First-principles data

formula  case  method  remark  result
SiHCl3* → SiHCl2* + Cl* on Ru(0001)  -  rev-vdW-DF2  not checked against measurements  Δ_rE for separately adsorbed species -2.79 eV
methylated amorphous SiO2 as a model for SiOCH, with 2.8 Si–CH3 nm⁻² and 1.4 OH nm⁻²  reaction Ru(tmm)(CO)3 → Ru(tmm)(CO)2* + CO (Ru(tmm)(CO)3 = tricarbonyl(trimethylenemethane)ruthenium) at a full inhibitor layer of butanoic acid (bound by nPrCOOH + OH* → C4H7O2* + H2O; 0.7 per nm²), 1.45 nm² of surface per supercell  rev-vdW-DF2//r²SCAN+rVV10  not checked against measurements; one patch of a glass that a learned potential made; the slab may have a lower form  reaction energy from the separated reactants to the adsorbed products 0.96 eV; overall energy change of reaction from isolated reactants to isolated products 1.13 eV